1. third TS of aqueous Si–N bond scission by H3PO4 in SiF3-N(SiH3)2 (a molecular model of silicon nitride), 4 further explicit waters, etchant at 1 mol/L, associative path; at this point: Si-N breaks: ωB97M-V/SMD//B3LYP-D4 Wiberg index of the scissile Si–N bond to the leaving group 0.21, intrinsic atomic orbital partial charge on the central silicon atom 2.07 e, net atomic charge of the leaving N from IAO population analysis -1.14 e
2. intermediate in the aqueous cleavage of the Si-N bond of Si(NHSiH3)(NH2)2-NH2 (a cluster model of silicon nitride) by HF2⁻ with NH4⁺, 3 further explicit waters, etchant at 1 mol/L, its parts already together, associative path; at this point: adduct: ωB97M-V/SMD//B3LYP-D4 Wiberg index of the scissile Si–N bond to the leaving group 0.42, intrinsic atomic orbital partial charge on the central silicon atom 1.77 e, net atomic charge of the leaving N from IAO population analysis -0.78 e, Wiberg bond index (WBI) for the new Si-F bond 0.47
3. TS2 for NH3-assisted Si–N hydrolysis of Si(CH3)2(NH2)-NHSiH3 (SiCN cluster model) in water, 3 further explicit waters, etchant at 1 mol/L, associative path; at this point: Si-N breaks and 2 H transfers: ωB97M-V/SMD//B3LYP-D4 Wiberg index of the scissile Si–N bond to the leaving group 0.48, intrinsic atomic orbital partial charge on the central silicon atom 1.59 e, net atomic charge of the leaving N from IAO population analysis -1.04 e
4. fourth intermediate in the aqueous cleavage of the Si-N bond of SiF3-NHSiH3 (a cluster model of silicon nitride) by HF2⁻, 6 further explicit waters, etchant at 1 mol/L, associative path; at this point: adduct: ωB97M-V/SMD//B3LYP-D4 Wiberg index of the scissile Si–N bond to the leaving group 0.43, intrinsic atomic orbital partial charge on the central silicon atom 1.96 e, net atomic charge of the leaving N from IAO population analysis -0.93 e, Wiberg bond index (WBI) for the new Si-O bond 0.52
5. fourth transition state in the aqueous cleavage of the Si-N bond of Si(OSiH3)2(NH2)-NHSiH3 (a cluster model of silicon oxynitride) by HF2⁻ with NH4⁺, 3 further explicit waters, etchant at 1 mol/L, its parts already together, associative path; at this point: Si-N breaks: ωB97M-V/SMD//B3LYP-D4 Wiberg index of the scissile Si–N bond to the leaving group 0.06, intrinsic atomic orbital partial charge on the central silicon atom 1.93 e, net atomic charge of the leaving N from IAO population analysis -1.00 e
6. second transition state in the aqueous cleavage of the Si-N bond of SiF3-NHSiH3 (a cluster model of silicon nitride) by acid hydrolysis with H3O⁺, no further explicit waters, etchant at 1 mol/L, associative path; at this point: Si-N breaks and H transfer: ωB97M-V/SMD//B3LYP-D4 Wiberg index of the scissile Si–N bond to the leaving group 0.09, intrinsic atomic orbital partial charge on the central silicon atom 2.18 e, net atomic charge of the leaving N from IAO population analysis -1.02 e
7. second transition state for hydrolysis of the Si–N bond in the SiCN cluster model SiF3-N(CH3)SiH3 in water, 3 further explicit waters, in pure water, associative path; at this point: H transfer: ωB97M-V/SMD//B3LYP-D4 Wiberg index of the scissile Si–N bond to the leaving group 0.74, intrinsic atomic orbital partial charge on the central silicon atom 1.93 e, net atomic charge of the leaving N from IAO population analysis -1.03 e
8. the third transition state in the aqueous cleavage of the Si-N bond of Si(CH3)(OH)2-NHSiH3 (a cluster model of SiCN) by HF2⁻ with NH4⁺, 3 further explicit waters, etchant at 1 mol/L, its parts already together, associative path; at this point: Si-N breaks: ωB97M-V/SMD//B3LYP-D4 Wiberg index of the scissile Si–N bond to the leaving group 0.22, intrinsic atomic orbital partial charge on the central silicon atom 1.83 e, net atomic charge of the leaving N from IAO population analysis -0.98 e
9. the third transition state in the aqueous cleavage of the Si-N bond of Si(OH)3-N(CH3)SiH3 (a cluster model of SiCN) by OH⁻, 3 further explicit waters, etchant at 1 mol/L, associative path; at this point: Si-N breaks: ωB97M-V/SMD//B3LYP-D4 Wiberg index of the scissile Si–N bond to the leaving group 0.21, intrinsic atomic orbital partial charge on the central silicon atom 1.86 e, net atomic charge of the leaving N from IAO population analysis -0.81 e
10. the first transition state in the aqueous cleavage of the Si-N bond of Si(NH2)2(OH)-NHSiH3 (a cluster model of silicon nitride) by HF, no further explicit waters, etchant at 1 mol/L, associative path; at this point: Si-F forms: ωB97M-V/SMD//B3LYP-D4 Wiberg index of the scissile Si–N bond to the leaving group 0.76, intrinsic atomic orbital partial charge on the central silicon atom 1.82 e, net atomic charge of the leaving N from IAO population analysis -1.20 e, Wiberg bond order (WBO) of the forming silicon–fluorine bond 0.15
11. first intermediate in the aqueous cleavage of the Si-N bond of Si(NH2)2-NH in the ring Si(NH2)2NH(SiH2NH)3 (a cluster model of silicon nitride) by water, 3 further explicit waters, in pure water, associative path; at this point: adduct: ωB97M-V/SMD//B3LYP-D4 Wiberg index of the scissile Si–N bond to the leaving group 0.72, intrinsic atomic orbital partial charge on the central silicon atom 1.70 e, net atomic charge of the leaving N from IAO population analysis -1.16 e, Wiberg bond index (WBI) for the new Si-O bond 0.52
12. transition state 2 of the Si(NH2)3-NH2 + H2F3⁻ reaction in water (Si-N cleavage, silicon nitride cluster model), 3 further explicit waters, etchant at 1 mol/L, associative path; at this point: 2 H transfers: ωB97M-V/SMD//B3LYP-D4 Wiberg index of the scissile Si–N bond to the leaving group 0.83, intrinsic atomic orbital partial charge on the central silicon atom 1.77 e, net atomic charge of the leaving N from IAO population analysis -1.04 e
13. first transition state in the aqueous cleavage of the Si-N bond of Si(OSiH3)(NH2)2-NHSiH3 (a cluster model of silicon oxynitride) by OH⁻ with N(CH3)4⁺, 3 further explicit waters, etchant at 1 mol/L, its parts already together, associative path; at this point: Si-O forms: ωB97M-V/SMD//B3LYP-D4 Wiberg index of the scissile Si–N bond to the leaving group 0.75, intrinsic atomic orbital partial charge on the central silicon atom 1.77 e, net atomic charge of the leaving N from IAO population analysis -1.19 e, Wiberg bond order (WBO) of the forming silicon–oxygen bond 0.11
14. the second intermediate in the aqueous cleavage of the Si-N bond of Si(NHSiH3)(NH2)2-NHSiH3 (a cluster model of silicon nitride) by H3PO4 with H3O⁺, 3 further explicit waters, etchant at 1 mol/L, its parts already together, associative path; at this point: adduct: ωB97M-V/SMD//B3LYP-D4 Wiberg index of the scissile Si–N bond to the leaving group 0.57, intrinsic atomic orbital partial charge on the central silicon atom 1.75 e, net atomic charge of the leaving N from IAO population analysis -0.97 e, Wiberg bond index (WBI) for the new Si-O bond 0.69
15. INT2 for Si–N cleavage by H3PO4 in the SiCN cluster model SiF3-NHCH3 in aqueous solution, 3 further explicit waters, etchant at 1 mol/L, associative path; at this point: adduct: ωB97M-V/SMD//B3LYP-D4 Wiberg index of the scissile Si–N bond to the leaving group 0.47, intrinsic atomic orbital partial charge on the central silicon atom 2.02 e, net atomic charge of the leaving N from IAO population analysis -0.64 e, Wiberg bond index (WBI) for the new Si-O bond 0.65
16. second transition state for cleavage of the Si–N bond in the SiCN cluster model SiF3-NHSi(CH3)3 by HF2⁻ in water, 3 further explicit waters, etchant at 1 mol/L, associative path; at this point: 2 H transfers: ωB97M-V/SMD//B3LYP-D4 Wiberg index of the scissile Si–N bond to the leaving group 0.66, intrinsic atomic orbital partial charge on the central silicon atom 2.02 e, net atomic charge of the leaving N from IAO population analysis -1.08 e